- Na4Cl3Br (I4/mmm): DFT-PBE Debye temperature from elastic constants 272.7 K
- ruthenium cobalt palladium silicide RuCoPd2Si8 (No. 99): PW91 (remark: doubtful: it includes the strain energy of another functional's geometry) formation enthalpy -0.23 eV atom⁻¹